Calculations on a Zn atom (bonded to 4 O; 2.04 Å from the defect) at an O vacancy (charge 0; the missing O was bonded to 2 In and 1 Zn; nearest metals In at 1.8 Å, In at 1.9 Å, Zn at 2.0 Å, Ga at 3.0 Å and Zn at 3.4 Å) in amorphous InGaZnO<sub>4</sub> quenched at 3 K/ps with LAK on r²SCAN geometries (remark: such values missed their lab check; a learned potential made the glass) yield a quadrupole coupling C_Q of ⁶⁷Zn of 28.5 MHz.
Calculations on the aqueous conversion of [Cd(C2H3O2)(H2O)6]⁺ (pentagonal bipyramidal, singlet, ligand bound by 1 carboxyl O) to [Cd(C2H3O2)(H2O)4]⁺ (octahedral, singlet, ligand bound by 2 carboxyl O) (balanced by liquid water; ligand, in any protonation state: acetate) with ωB97M-V/SMD//B3LYP-D4 with no outer waters (remark: not checked against measurements) yield a standard Gibbs energy change at 25 °C of -18.1 kJ/mol.
With r²SCAN+rVV10, we obtain for the band of the free N-H stretch of weakly hydrogen-bonded NH2 bonded to Hf and Si (one mode per cell) at the reacting site before the step N-HfCl3* + NH3 → N-HfCl2(NH2)* + HCl (earlier: HfCl4 binds at N-H and loses Cl as HCl) on β-Si<sub>3</sub>N<sub>4</sub>(0001) (NH<sub>2</sub>: 6.0 nm⁻², NH: 6.0 nm⁻²) (1.5 nm² surface cell) (remark: such values missed their lab check in r2SCAN+rVV10; rough for a hydrogen-bonded group) an anharmonic wavenumber (Morse estimate) of 3312 cm-1.
With DFT (PBEsol), we obtain for LaNiSn2 (Cmcm) (r2SCAN structure, axes a < c < b) a ballistic conductance per area (across the (001) plane) of 0.457 ×10¹⁵ S/m², a ballistic conductance per area (across the (100) plane) of 0.433 ×10¹⁵ S/m², a ballistic conductance per area (across the (010) plane) of 0.340 ×10¹⁵ S/m², a ballistic conductance per area (across the (110) plane) of 0.432 ×10¹⁵ S/m², a ballistic conductance per area (across the (101) plane) of 0.439 ×10¹⁵ S/m² and a ballistic conductance per area (across the (011) plane) of 0.455 ×10¹⁵ S/m².
With r²SCAN with HSE06 band edges, we obtain for C replacing Al (C<sub>Al</sub>) in zinc blende AlAs (F-43m, No. 216) (remark: such peaks were too low in GaN; this method missed its lab check on levels) an emission peak if radiative (hole capture at charge 0) of 1.10 eV.
With LAK + Boltzmann transport with a constant mean free path, we obtain for MgGa (I41/a) (r2SCAN structure) (remark: the same calculation in r2SCAN missed its lab check) an apparent carrier density from the size of the mean Hall coefficient at 295 K of 3.39 ×10²² cm⁻³ and a Hall mobility at 295 K per nm of mean free path of 1.13 cm²/(V s).
Calculations on gaseous N2O (name: nitrous oxide) with B2GP-PLYP-D3(BJ)//ωB97X-D3(BJ) (remark: not checked against measurements; the ion is at best metastable) yield an anion vertical detachment energy of 1.46 eV.
With r²SCAN + Boltzmann transport, we obtain for D022 VAl<sub>3</sub> (I4/mmm, No. 139) (D0_22 structure) (remark: this method missed its lab check) an electron mean free path at 295 K, as ρλ over the phonon-limited resistivity (along a) of 29.9 nm, an electron mean free path at 295 K, as ρλ over the phonon-limited resistivity (along c) of 24.1 nm, a current-weighted electron mean free path at 295 K (along a) of 49.2 nm and a current-weighted electron mean free path at 295 K (along c) of 46.3 nm.
Calculations on the gas-phase ion-pair formation e⁻ + BCl2(OEt) → BCl2⁻ + OEt⁺ (rearranged) + e⁻ with r²SCAN-D4//ωB97X-D3(BJ) (remark: not checked against measurements) yield a thermochemical threshold energy at 0 K of 10.78 eV.
Calculations on the reaction GeH4 → GeH3* + H* (opening one of the surface's Si-Si bonds) on Cl-terminated Si(100)-(2×1), one Cl per surface dimer atom (10 Pa gas pressure, 1.18 nm² cell) with transition-state theory on HSE06-D3(BJ)//r²SCAN+rVV10 (remark: r2SCAN+rVV10 missed its lab check on sticking probabilities; an approximate top, which may be no true saddle) yield a log10 of the rate constant of the reaction from the adsorbed state in s⁻¹ (250 °C) of -8.4.
Calculations on HfCl4 adsorbed on a full inhibitor layer of acetylacetone (enol) (bound by Hacac → C5H7O2* + ½ H2; 2.4 per nm²), less one molecule per cell, on bare Pt(111) (1.67 nm² cell) with transition-state theory on optB88-vdW//r²SCAN+rVV10 (remark: not checked against measurements; with estimated vibrations) yield a Arrhenius activation energy of molecular desorption (250 °C) of 1.71 eV, a log10 of the rate constant of molecular desorption in s⁻¹ (150 °C) of -3.3, a log10 of the rate constant of molecular desorption in s⁻¹ (250 °C) of 0.7 and a log10 of the rate constant of molecular desorption in s⁻¹ (350 °C) of 3.3.
With transition-state theory with Eckart tunneling on ωB97M-V//ωB97X-D3(BJ), we obtain for the gas-phase abstraction Ru(PhEt)(chd) + H → Ru(cyclo[CH2CHCHCHCHCH])(PhEt) + H2 (PhEt: ethylbenzene, chd: 1,3-cyclohexadiene) (remark: not checked against measurements) a log10 of the reaction probability per collision (100 °C, high-pressure limit) of -4.3, a log10 of the reaction probability per collision (200 °C, high-pressure limit) of -4.0, a log10 of the reaction probability per collision (300 °C, high-pressure limit) of -3.7 and a log10 of the reaction probability per collision (400 °C, high-pressure limit) of -3.5.